RhSn (space group P63/mmc, #194)
functional: r2SCAN
unscreened plasma energy of free electrons: 6.32 eV
least unscreened plasma energy over polarisations: 4.42 eV
lowest plasmon: 15.56 eV
plasmonic quality −ε1/ε2 at 633 nm: 0.70
sunlight absorbed by an opaque piece: 38 %
daylight through a 10 nm film: 36 %